Computed values

GGA-PBEsol gives the band of the wag of BH2 bonded to two Si (mixed with the antisymmetric Si-B stretch of BH2 bonded to two Si; bend of SiH bonded to B and two Si; one mode per cell) at the reacting site after the step BH3(g) + H* → BH2* + H2(g) (at a surface Si atom) on H-passivated Si(001)-2×1 (slab model with a cell area of 2.4 nm²) (remark: not checked against measurements; the product may have lower forms) an infrared intensity per cell for polarization perpendicular to the surface of 8.2 km/mol.